Calculated properties

Q: What does PBE0-D3(BJ) give for the gas-phase reaction SiCl2 → SiCl + Cl?
A: The bond dissociation enthalpy at 298 K is 430.3 kJ/mol and the reaction entropy at 298 K and 1 bar is 121 J/(mol K).

Q: What does CCSD(T)//PBE0-D3(BJ) give for the gas-phase reaction Rh(MeCp)(chd) → Rh(chd) + MeCp (chd: 1,3-cyclohexadiene) (remark: not checked against measurements; a structure keeps a stray imaginary mode)?
A: The bond dissociation enthalpy at 298 K is 471.4 kJ/mol.

Task: estimate the CCSD(T)//PBE0-D3(BJ) result for the gas-phase reaction SiH3(NHMe) → SiH3 + NHMe (remark: not checked against measurements).
Answer: bond dissociation enthalpy at 298 K 398.0 kJ/mol

Q: What does PBE0-D3(BJ) give for the gas-phase reaction Si(NHtBu)4 → Si(NHtBu)3 + NHtBu (remark: not checked against measurements)?
A: The bond dissociation enthalpy at 298 K is 407.6 kJ/mol and the reaction entropy at 298 K and 1 bar is 212 J/(mol K).